Hf₂Zr₂Co₂In₅ in P2/m was studied in r2SCAN, where its net magnetic moment μ equals 0.00 μB/atom. A Zn-for-In substitution (ZnIn) in indium monosulfide in Pnnm was studied in the study of a defect (r²SCAN, against HSE06's band edges, with one trapped carrier's self-interaction removed), where its defect formation energy E_f (EF at midgap, most favorable chemical potentials) equals 1.12 eV. Cs₄ZnO₃ in P2₁/c was studied in r2SCAN, where its bulk modulus equals 24 GPa. Within r2SCAN, EuOs₂P₂ in I4/mmm is found to have a formation enthalpy of -0.79 eV/atom. CeAuZn in Pnma was studied in r2SCAN (remark: the magnetic order is undecided), where its net magnetic moment μ equals 0.00 μB/atom. CaYb₂O₄ in Pnma was studied in a learned potential, on slabs that it relaxed and DFT didn't, where its mean surface energy γ of the equilibrium morphology (slabs relaxed by ML force field, not by DFT) equals 1.327 J/m2, its Wulff area fraction of the main facet family from slabs relaxed with a machine-learning potential but not with DFT equals 30 %, its equilibrium morphology flatness from MLFF-optimised slabs without DFT re-optimisation equals 1.09, its equilibrium crystal shape (ECS) elongation from MLFF-relaxed slabs without DFT relaxation equals 1.14 and its sphericity of the equilibrium crystal shape from slabs relaxed with a machine-learning potential rather than DFT equals 0.93. Within HSE06, ZnMnGeO4 in Pnma is found to have a computed electronic band gap of 2.81 eV. Zr₅Sb₃Se in P6₃/mcm was studied in PBEsol, where its net magnetic moment μ equals 0.00 μB/atom. Within r²SCAN+rVV10, the (001) surface of CsHgSbSe3 in Cmc21 is found to have a γ_surf of 0.28 J/m2. Ta8Au in I4/mmm was studied in r2SCAN, where its volume per atom equals 17.9 Å³/atom. Within r2SCAN, a (102) slab of VPt in P4/mmm is found to have a γ_surf of 2.63 J/m2. thiospinel CoRh₂S₄ in Fd3̄m was studied in r2SCAN, where its volume per atom equals 16.9 Å³/atom. Li₄V₅O₁₀ in P1̄ was studied in r²SCAN+U, where its bulk modulus equals 115 GPa. The (110) surface of CuGeO3 in P21/c was studied in r²SCAN+U+rVV10, where its γ_surf equals 1.22 J/m2. Within r²SCAN+rVV10, La₄Sn₃ in I4̄3d is found to have a computed electronic band gap of 0.00 eV. C40 niobium disilicide was studied in PBEsol, where its formation enthalpy equals -0.66 eV/atom. As measured, NbSi2 (P6222) has a formation enthalpy of -138 kJ/mol (298 K).